DFT results

Task: estimate the the Boltzmann equation for a metal (on r2SCAN's electron-phonon coupling, with PBEsol's spin-orbit correction) result for Ta4SeS (P4mm).
Answer: r2SCAN electron mean free path at room temperature, including any spin-orbit correction 3.3 nm, intrinsic (phonon-limited) resistivity ρ_e-ph at room temperature (r²SCAN plus SOC correction, if any) 127.42 μΩ-cm, ρ(300 K) for 8 nm × 8 nm wire (r2SCAN, SOC-corrected where applicable) 132.2 μΩ-cm, electron transport relaxation time τ_tr at room temperature (Drude model, r2SCAN, incl. any SOC correction) 7.1 fs, resistivity anisotropy ρ_max/ρ_min (r2SCAN, with any spin-orbit correction) 2.92 and minimum over directions of the phonon-limited resistivity ρ at room temperature (r2SCAN, with SOC correction if any) 99.51 μΩ-cm

Q: What does phonons alone in r2SCAN, at 300 K give for Pd₄S (P-42₁c, #114)?
A: The r2SCAN electron mean free path at room temperature, including any spin-orbit correction is 3.8 nm and the intrinsic (phonon-limited) resistivity ρ_e-ph at room temperature (r²SCAN plus SOC correction, if any) is 60.61 μΩ-cm.

Q: What does the Boltzmann equation for a metal (on r2SCAN's electron-phonon coupling, with PBEsol's spin-orbit correction) give for Sc₃In₂Te₆ (C2/m, #12)?
A: The r2SCAN electron mean free path at room temperature, including any spin-orbit correction is 5.6 nm, the intrinsic (phonon-limited) resistivity ρ_e-ph at room temperature (r²SCAN plus SOC correction, if any) is 100.00 μΩ-cm, the ρ(300 K) for 8 nm × 8 nm wire (r2SCAN, SOC-corrected where applicable) is 130.0 μΩ-cm, the electron transport relaxation time τ_tr at room temperature (Drude model, r2SCAN, incl. any SOC correction) is 10.7 fs, the resistivity anisotropy ρ_max/ρ_min (r2SCAN, with any spin-orbit correction) is 1.17 and the minimum over directions of the phonon-limited resistivity ρ at room temperature (r2SCAN, with SOC correction if any) is 91.06 μΩ-cm.

Q: What does phonons alone in r2SCAN, at 300 K give for Ru₂Al₃ (I4/mmm, #139)?
A: The r2SCAN electron mean free path at room temperature, including any spin-orbit correction is 22.3 nm and the intrinsic (phonon-limited) resistivity ρ_e-ph at room temperature (r²SCAN plus SOC correction, if any) is 8.40 μΩ-cm.

Q: What does phonons alone in r2SCAN, at 300 K give for Zr₆N₅ (C2/m, #12)?
A: The r2SCAN electron mean free path at room temperature, including any spin-orbit correction is 4.2 nm and the ρ_ph(300 K) is 42.47 μΩ-cm.

Q: What does the Boltzmann equation for a metal (on r2SCAN's electron-phonon coupling, with PBEsol's spin-orbit correction) give for NaCuSn2 (Cmcm)?
A: The r2SCAN electron mean free path at room temperature, including any spin-orbit correction is 9.0 nm, the intrinsic (phonon-limited) resistivity ρ_e-ph at room temperature (r²SCAN plus SOC correction, if any) is 24.33 μΩ-cm, the ρ(300 K) for 8 nm × 8 nm wire (r2SCAN, SOC-corrected where applicable) is 45.8 μΩ-cm, the electron transport relaxation time τ_tr at room temperature (Drude model, r2SCAN, incl. any SOC correction) is 8.9 fs, the resistivity anisotropy ρ_max/ρ_min (r2SCAN, with any spin-orbit correction) is 1.11 and the minimum over directions of the phonon-limited resistivity ρ at room temperature (r2SCAN, with SOC correction if any) is 22.97 μΩ-cm.

Task: estimate the the Boltzmann equation for a metal (on r2SCAN's electron-phonon coupling, with PBEsol's spin-orbit correction) result for Sc₄SnN₃ (P6₃/mmc, #194).
Answer: r2SCAN electron mean free path at room temperature, including any spin-orbit correction 17.3 nm, ρ_ph(300 K) 15.14 μΩ-cm, ρ(300 K) for 8 nm × 8 nm wire (r2SCAN, SOC-corrected where applicable) 24.8 μΩ-cm, electron transport relaxation time τ_tr at room temperature (Drude model, r2SCAN, incl. any SOC correction) 28.5 fs, resistivity anisotropy ρ_max/ρ_min (r2SCAN, with any spin-orbit correction) 7.26 and minimum over directions of the phonon-limited resistivity ρ at room temperature (r2SCAN, with SOC correction if any) 10.79 μΩ-cm

Task: estimate the the Boltzmann equation for a metal (on r2SCAN's electron-phonon coupling, with PBEsol's spin-orbit correction) result for Hf3Se2 (I4/mmm).
Answer: r2SCAN electron mean free path at room temperature, including any spin-orbit correction 9.5 nm, intrinsic (phonon-limited) resistivity ρ_e-ph at room temperature (r²SCAN plus SOC correction, if any) 29.40 μΩ-cm, ρ(300 K) for 8 nm × 8 nm wire (r2SCAN, SOC-corrected where applicable) 39.4 μΩ-cm, electron transport relaxation time τ_tr at room temperature (Drude model, r2SCAN, incl. any SOC correction) 13.5 fs, resistivity anisotropy ρ_max/ρ_min 14.09 and intrinsic (phonon-limited) resistivity along the easy transport direction at room temperature 20.29 μΩ-cm

Task: estimate the phonons alone in r2SCAN, at 300 K result for Sc₅Zr₃N₈ (R-3m, #166).
Answer: r2SCAN electron mean free path at room temperature, including any spin-orbit correction 11.3 nm and intrinsic (phonon-limited) resistivity ρ_e-ph at room temperature (r²SCAN plus SOC correction, if any) 11.79 μΩ-cm

Q: What does phonons alone in r2SCAN, at 300 K give for Nb2RuB2 (P4/mnc)?
A: The r2SCAN electron mean free path at room temperature, including any spin-orbit correction is 2.8 nm and the ρ_ph(300 K) is 65.68 μΩ-cm.

Q: What does phonons alone in r2SCAN, at 300 K give for Pr₃PS₂ (Immm, #71)?
A: The r2SCAN electron mean free path at room temperature, including any spin-orbit correction is 8.4 nm and the intrinsic (phonon-limited) resistivity ρ_e-ph at room temperature (r²SCAN plus SOC correction, if any) is 19.48 μΩ-cm.

Q: What does phonons alone in r2SCAN, at 300 K give for Mg₂Ga (P-62c, #190)?
A: The r2SCAN electron mean free path at room temperature, including any spin-orbit correction is 7.1 nm and the intrinsic (phonon-limited) resistivity ρ_e-ph at room temperature (r²SCAN plus SOC correction, if any) is 31.48 μΩ-cm.

Q: What does the Boltzmann equation for a metal (on r2SCAN's electron-phonon coupling, with PBEsol's spin-orbit correction) give for LuBeGe (P-6m2, #187)?
A: The r2SCAN electron mean free path at room temperature, including any spin-orbit correction is 9.4 nm, the ρ_ph(300 K) is 16.05 μΩ-cm, the ρ(300 K) for 8 nm × 8 nm wire (r2SCAN, SOC-corrected where applicable) is 29.2 μΩ-cm, the electron transport relaxation time τ_tr at room temperature (Drude model, r2SCAN, incl. any SOC correction) is 12.5 fs, the resistivity anisotropy ρ_max/ρ_min (r2SCAN, with any spin-orbit correction) is 1.24 and the minimum over directions of the phonon-limited resistivity ρ at room temperature (r2SCAN, with SOC correction if any) is 15.00 μΩ-cm.

Task: estimate the the Boltzmann equation for a metal (on r2SCAN's electron-phonon coupling, with PBEsol's spin-orbit correction) result for InSnTe₂ (R-3m, #166).
Answer: r2SCAN electron mean free path at room temperature, including any spin-orbit correction 3.4 nm, ρ_ph(300 K) 62.17 μΩ-cm, ρ(300 K) for 8 nm × 8 nm wire (r2SCAN, SOC-corrected where applicable) 77.3 μΩ-cm, electron transport relaxation time τ_tr at room temperature (Drude model, r2SCAN, incl. any SOC correction) 3.7 fs, resistivity anisotropy ρ_max/ρ_min (r2SCAN, with any spin-orbit correction) 1.12 and minimum over directions of the phonon-limited resistivity ρ at room temperature (r2SCAN, with SOC correction if any) 57.84 μΩ-cm

Q: What does phonons alone in r2SCAN, at 300 K give for La₃AlO (Pm-3m, #221)?
A: The r2SCAN electron mean free path at room temperature, including any spin-orbit correction is 7.9 nm and the ρ_ph(300 K) is 24.58 μΩ-cm.

Task: estimate the the Boltzmann equation for a metal (on r2SCAN's electron-phonon coupling, with PBEsol's spin-orbit correction) result for MgHf₃O (Cmcm, #63).
Answer: r2SCAN electron mean free path at room temperature, including any spin-orbit correction 3.9 nm, ρ_ph(300 K) 50.82 μΩ-cm, ρ(300 K) for 8 nm × 8 nm wire (r2SCAN, SOC-corrected where applicable) 42.4 μΩ-cm, electron transport relaxation time τ_tr at room temperature (Drude model, r2SCAN, incl. any SOC correction) 10.0 fs, resistivity anisotropy ρ_max/ρ_min (r2SCAN, with any spin-orbit correction) 2.88 and minimum over directions of the phonon-limited resistivity ρ at room temperature (r2SCAN, with SOC correction if any) 32.66 μΩ-cm

Task: estimate the phonons alone in r2SCAN, at 300 K result for MoSi2-type Ti₂Zn.
Answer: r2SCAN electron mean free path at room temperature, including any spin-orbit correction 2.7 nm and intrinsic (phonon-limited) resistivity ρ_e-ph at room temperature (r²SCAN plus SOC correction, if any) 45.52 μΩ-cm

Q: What does phonons alone in r2SCAN, at 300 K give for YZn₁₁Al (C2/m, #12)?
A: The r2SCAN electron mean free path at room temperature, including any spin-orbit correction is 12.1 nm and the ρ_ph(300 K) is 13.71 μΩ-cm.

Q: What does phonons alone in r2SCAN, at 300 K give for Ni₃Cd₂In (P6/mmm, #191)?
A: The r2SCAN electron mean free path at room temperature, including any spin-orbit correction is 12.7 nm and the intrinsic (phonon-limited) resistivity ρ_e-ph at room temperature (r²SCAN plus SOC correction, if any) is 12.22 μΩ-cm.

Task: estimate the the Boltzmann equation for a metal (on r2SCAN's electron-phonon coupling, with PBEsol's spin-orbit correction) result for Ti₅Sn₂C₃ (R-3m, #166).
Answer: r2SCAN electron mean free path at room temperature, including any spin-orbit correction 11.4 nm, ρ_ph(300 K) 15.21 μΩ-cm, ρ(300 K) for 8 nm × 8 nm wire (r2SCAN, SOC-corrected where applicable) 23.3 μΩ-cm, electron transport relaxation time τ_tr at room temperature (Drude model, r2SCAN, incl. any SOC correction) 19.7 fs, resistivity anisotropy ρ_max/ρ_min (r2SCAN, with any spin-orbit correction) 3.81 and minimum over directions of the phonon-limited resistivity ρ at room temperature (r2SCAN, with SOC correction if any) 11.47 μΩ-cm

Q: What does the Boltzmann equation for a metal (on r2SCAN's electron-phonon coupling, with PBEsol's spin-orbit correction) give for A15 Zr₃Au (Pm-3n, #223)?
A: The r2SCAN electron mean free path at room temperature, including any spin-orbit correction is 3.4 nm, the ρ_ph(300 K) is 51.62 μΩ-cm, the ρ(300 K) for 8 nm × 8 nm wire (r2SCAN, SOC-corrected where applicable) is 64.9 μΩ-cm, the electron transport relaxation time τ_tr at room temperature (Drude model, r2SCAN, incl. any SOC correction) is 7.5 fs, the resistivity anisotropy ρ_max/ρ_min (r2SCAN, with any spin-orbit correction) is 1.00 and the minimum over directions of the phonon-limited resistivity ρ at room temperature (r2SCAN, with SOC correction if any) is 51.62 μΩ-cm.

Q: What does phonons alone in r2SCAN, at 300 K give for SrAg₁₂ (I4/mmm, #139)?
A: The r2SCAN electron mean free path at room temperature, including any spin-orbit correction is 18.4 nm and the ρ_ph(300 K) is 7.62 μΩ-cm.

Task: estimate the phonons alone in r2SCAN, at 300 K result for Mg16ZnAl12 (I-43m).
Answer: r2SCAN electron mean free path at room temperature, including any spin-orbit correction 10.8 nm and ρ_ph(300 K) 18.55 μΩ-cm

Task: estimate the phonons alone in r2SCAN, at 300 K result for Ba5ScO6 (C2/m).
Answer: r2SCAN electron mean free path at room temperature, including any spin-orbit correction 6.7 nm and intrinsic (phonon-limited) resistivity ρ_e-ph at room temperature (r²SCAN plus SOC correction, if any) 66.22 μΩ-cm

Task: estimate the phonons alone in r2SCAN, at 300 K result for Ti₂AlGe₃ (Amm2, #38).
Answer: r2SCAN electron mean free path at room temperature, including any spin-orbit correction 11.0 nm and intrinsic (phonon-limited) resistivity ρ_e-ph at room temperature (r²SCAN plus SOC correction, if any) 23.28 μΩ-cm

Q: What does phonons alone in r2SCAN, at 300 K give for MoZn₇ (Fm-3m, #225)?
A: The r2SCAN electron mean free path at room temperature, including any spin-orbit correction is 11.1 nm and the ρ_ph(300 K) is 17.24 μΩ-cm.

Q: What does the Boltzmann equation for a metal (on r2SCAN's electron-phonon coupling, with PBEsol's spin-orbit correction) give for ScHfGe₄ (Amm2, #38)?
A: The r2SCAN electron mean free path at room temperature, including any spin-orbit correction is 10.5 nm, the ρ_ph(300 K) is 19.42 μΩ-cm, the ρ(300 K) for 8 nm × 8 nm wire (r2SCAN, SOC-corrected where applicable) is 31.1 μΩ-cm, the electron transport relaxation time τ_tr at room temperature (Drude model, r2SCAN, incl. any SOC correction) is 13.0 fs, the resistivity anisotropy ρ_max/ρ_min (r2SCAN, with any spin-orbit correction) is 3.09 and the minimum over directions of the phonon-limited resistivity ρ at room temperature (r2SCAN, with SOC correction if any) is 14.06 μΩ-cm.

Task: estimate the phonons alone in r2SCAN, at 300 K result for Sc₂GaAs (Cmcm, #63).
Answer: r2SCAN electron mean free path at room temperature, including any spin-orbit correction 8.2 nm and ρ_ph(300 K) 34.69 μΩ-cm

Q: What does the Boltzmann equation for a metal (on r2SCAN's electron-phonon coupling, with PBEsol's spin-orbit correction) give for Hf₂TlC (P6₃/mmc, #194)?
A: The r2SCAN electron mean free path at room temperature, including any spin-orbit correction is 17.5 nm, the ρ_ph(300 K) is 13.02 μΩ-cm, the ρ(300 K) for 8 nm × 8 nm wire (r2SCAN, SOC-corrected where applicable) is 19.9 μΩ-cm, the electron transport relaxation time τ_tr at room temperature (Drude model, r2SCAN, incl. any SOC correction) is 23.3 fs, the resistivity anisotropy ρ_max/ρ_min (r2SCAN, with any spin-orbit correction) is 8.51 and the minimum over directions of the phonon-limited resistivity ρ at room temperature (r2SCAN, with SOC correction if any) is 9.19 μΩ-cm.

Task: estimate the phonons alone in r2SCAN, at 300 K result for Ti₄C₃N (R-3m, #166).
Answer: r2SCAN electron mean free path at room temperature, including any spin-orbit correction 13.2 nm and ρ_ph(300 K) 13.83 μΩ-cm